Crystal	Space group	System	Theory	Remark	Isotropic part of the ²⁹Si hyperfine tensor [MHz]	Axial component b of the ²⁹Si hyperfine tensor (A∥ = a + 2b) [MHz]
3C-carborundum	No. 216	Be on the Si site, 3C polytype, charge -1, spin 1/2, about C3v symmetry, nucleus: Si with 4 C at 1.86 to 1.90 Å, 4.87 Å from the atom with the most spin, mean of 3 alike	DD-PBE0 on HSE06 geometries	the isotropic part lacks core polarization	-4.99	-1.74